substitutional B on a top-layer site of the ferromagnetic Ni(111) surface by rev-vdW-DF2 => height of B above the clean surface's top atoms -0.45 Å, displacement of B from the lattice site 0.54 Å, distance from B to the nearest Ni 2.03 Å, Bader charge of B -0.13 e, change in the slab's magnetic moment -2.0 μB, largest displacement of a host atom 0.13 Å
transition state for diffusion of B into the Si/Ti-terminated C54-TiSi2(131) surface, axes a < b < c, 1.4 B atoms/nm², between its most stable site up to 2.15 Å deep and that 2.15 to 4.3 Å deep by rev-vdW-DF2 (remark: the saddle leads to a state with a displaced host atom) => height of B above the clean surface's top atoms -2.83 Å, distance from B to the nearest Si 2.05 Å, distance from B to the nearest Ti 2.37 Å, Bader charge of B -1.37 e